At the rev-vdW-DF2 level, CH3CH2I(ad) on a Ru(0001) slab preloaded with 2.5 acac ligands per nm² (1.59 nm² cell, acac: acetylacetonate) shows a shortest interfacial I–Ru bond, adsorbate I to surface Ru of 2.69 Å, a C–H bond length in the adsorbate of 1.10 Å, a C–C bond length in the adsorbate of 1.50 Å and a C–I bond length in the adsorbate of 2.28 Å.

According to rev-vdW-DF2, Ru/Si-terminated CsCl-type RuSi(110) precovered with 14.4 F per nm², with SiI2 adsorbed (0.97 nm² cell) (remark: the surface itself rearranges; the layer rearranges into a lower form than its reference; an adsorbed state may be short-lived; the layer has a lower arrangement that the search missed; the search may have missed a lower arrangement of the layer; may include a further rebuilding of the surface; the layer is metastable) has a shortest interfacial I–Ru bond, adsorbate I to surface Ru of 2.77 Å, a shortest interfacial Si–Ru bond, adsorbate Si to surface Ru of 2.38 Å, a shortest bond from adsorbate Si to surface Si of 2.63 Å and a longest intra-adsorbate I-Si bond length of 2.63 Å.